Simulation summary

harmonic transition-state theory on RPBE//rev-vdW-DF2 run on reaction Hf(CpH)Cl* → Hf(CpH)* + Cl* on Hf/N-terminated HfN(100) finished: decadic logarithm of the forward rate coefficient in s⁻¹ at 200 °C = 3.3, decadic logarithm of the forward rate coefficient in s⁻¹ at 300 °C = 5.0, decadic logarithm of the forward rate coefficient in s⁻¹ at 400 °C = 6.1, log10 of the reverse rate constant in s⁻¹ at 300 °C, per site at unit coverages = 7.7
harmonic transition-state theory on RPBE//rev-vdW-DF2 run on AlCl3I(ads) → AlCl2I(ads) + Cl(ads) on Al/Cu-terminated θ-CuAl2(101) finished: decadic logarithm of the forward rate coefficient in s⁻¹ at 200 °C = 12.5, decadic logarithm of the forward rate coefficient in s⁻¹ at 300 °C = 12.5, decadic logarithm of the forward rate coefficient in s⁻¹ at 400 °C = 12.5, log10 of the reverse rate constant in s⁻¹ at 300 °C, per site at unit coverages = 6.0